* Li6Y2Mg11 [R-3m]: r²SCAN bulk modulus 33 GPa
* RbMn4O8 [Cm]: r²SCAN bulk modulus 145 GPa
* MoPd3Pt3 [P63/m]: r²SCAN bulk modulus 240 GPa
* Lu2Cu6ScIn3O12 [R-3]: r²SCAN+U bulk modulus 138 GPa
* Bi3IrO7 [Cmcm]: r²SCAN bulk modulus 150 GPa
* SnSb2 [P4/mmm]: r²SCAN+rVV10 bulk modulus 61 GPa
* Al2SeO6 [P-31m]: r²SCAN bulk modulus 251 GPa
* Zn2BiSb3 [P41]: r²SCAN bulk modulus 42 GPa